rev-vdW-DF2//r2SCAN+rVV10 gives the reaction O-H* + MoCl5 → O-MoCl4* + HCl at a full inhibitor layer of methanesulfonic acid (bound by MeSO3H + OH* → CH3SO3* + H2O; 3.4 per nm²) on amorphous SiO$_2$ surface with an OH density of 4.1 nm⁻² (1.45 nm² supercell) (remark: not checked against measurements; a higher saddle may lie on the way; one patch of a glass that a learned potential made; the slab has a lower form) a transition-state energy (relative to the separated reactants) of 2.07 eV, an activation barrier (from the adsorbed state) of 2.68 eV and a shift of the transition-state energy by the inhibitor (inhibited less uninhibited surface, each at its best site) of 2.38 eV.